Calculated properties

When Ni7Ta (space group Fm-3m) is calculated with PBEsol (remark: doubtful), the spin polarization around the Fermi energy is -17.52 % and the maximum atom-resolved spin moment is 0.232 μB.
When C4H6N6O3 (space group C2/c) is calculated with DD-RSH-CAM, the calculated band gap is 5.48 eV.